Calculated properties

At the PBEsol level, the band of the bend of OH bonded to Si (mixed with the Si-O stretch of OH bonded to Si; bend of OH bonded to Hf and Si; the higher in wavenumber of 2 such; one mode per cell) at the reacting site after the step Hf-O-H* + AlMe3 → Hf-O-AlMe2* + CH4 (earlier: HfCl4 binds at O-H and loses Cl as HCl, then H2O replaces the grafted group's Cl with OH, releasing HCl (three times)) on low-cristobalite SiO₂(101) (single-silanol coverage: 4.9 nm⁻²) (supercell cross-section 1.6 nm²) (remark: not checked against measurements; the product may have lower forms; rough, from few k-points) shows an in-plane infrared intensity Ix + Iy per cell of 160 km/mol.